First-principles data

Formula; Symmetry; System; Functional; Remark; Result; experiment
ZnInGaS4; I-4; -; HSE06; -; "density 3.948 g/cm³; mean distance to the nearest neighbour 2.329 Å; lattice constant a 5.354 Å; lattice constant c 11.10 Å; mean distance from S to its 3 nearest neighbours 2.376 Å"; a = 5.3, c = 10.5 Å (defect chalcopyrite)
Al4HgAs4Se; No. 160; -; GW (G0W0 from r²SCAN); -; calculated smallest direct gap 2.042 eV; -
antifluorite Mg2Si; -; +1.2% uniaxial strain along [001]; PET-OMAD-S (machine-learned potential); -; lowest optical phonon at the zone centre (negative if imaginary) 246.0 cm⁻¹; -
AlGa4AgS8; No. 111; on the lattice of AgGa4AlSe8; TM; -; calculated smallest direct gap 1.313 eV; -
GaNi6Nb; No. 123; -; HSE06; -; calculated band gap 0.00 eV; -
HfTe; No. 109; -; sX-LDA; -; volume 21.9 Å³ per atom; -
W2Mo4RuCu; Pmmm; -; r2SCAN; -; "density 12.66 g/cm³; mean distance to the nearest neighbour 2.531 Å; lattice constant a 4.899 Å; lattice constant b 4.915 Å; lattice constant c 4.989 Å; mean distance from the Cu site to its 12 nearest neighbours 2.757 Å"; -
Ir2Si; No. 225; -; LDA; -; volume 14.4 Å³ per atom; -
ZnMg2Te3; No. 36; -; PBEsol; -; mean distance from Mg to its 4 nearest neighbours 2.789 Å; -
Ba2TaNO3; Cmcm; -; PBEsol; -; "shear modulus (Hill average) 59.65 GPa; Young's modulus (Hill average) 153.6 GPa; Poisson's ratio (Hill average) 0.287; longitudinal speed of sound in a polycrystal 5.094 km/s; transverse speed of sound in a polycrystal 2.784 km/s"; -
Al3PSb2; No. 156; -; r2SCAN; without LO-TO splitting; highest zone-center phonon frequency 433 cm⁻¹; -
Sn7Se5Te2; No. 166; +2.25% shear strain between [11-20] and [0001]; rev-vdW-DF2; -; "energy relative to the unstrained cell 2.045 meV/atom; shear stress 0.977 GPa"; -